Within RPBE, a Hf adatom on Cu(100) (remark: the same calculation in r2SCAN+rVV10 missed its lab check on barriers) is found to have a hopping diffusion barrier in the easiest direction of 0.528 eV and a barrier for exchange with a surface atom of 0.552 eV.
a single Co adatom on Ru(0001) covered by one pseudomorphic Pd layer was studied in r2SCAN+rVV10 (remark: not checked against measurements; the added element's arrangement is assumed), where its hopping diffusion barrier in the easiest direction equals 0.065 eV.
a lone Nb adatom on a single pseudomorphic Nb layer supported on W(110) was studied in r2SCAN+rVV10 (remark: not checked against measurements; the added element's arrangement is assumed), where its hopping diffusion barrier in the easiest direction equals 0.288 eV.